Simulation summary

crystal & space group & case & theory & remark & result \\
\hline
Hg₃Li & P6₃/mmc & - & LDA & - & density of electronic states g(E) within roughly 0.4 eV on either side of the Fermi level 0.270 states/eV per atom \\
Pb₂GeSi₅ & Cmm2 & Pb-site Al, 25% Al substitution & GGA-PBEsol & - & density of electronic states g(E) within roughly 0.4 eV on either side of the Fermi level 0.199 states/eV per atom \\
TaCs₂Cl₆ & Fm3̄m & Ta-site Nb, 1 out of 4 & GGA-PBE & doubtful: the average over energy may be far from the value at the Fermi level itself, and can even change the other way & density of electronic states g(E) within roughly 0.4 eV on either side of the Fermi level 0.565 states/eV per atom \\
Ni₂IrCoTi₄Si₄ & Pm & - & r²SCAN & - & density of electronic states g(E) within roughly 0.4 eV on either side of the Fermi level 0.640 states/eV per atom; mixing energy relative to Ti₂IrNiSi₂ and Ti₂CoNiSi₂ in the P21/m structure 2.262 meV per atom \\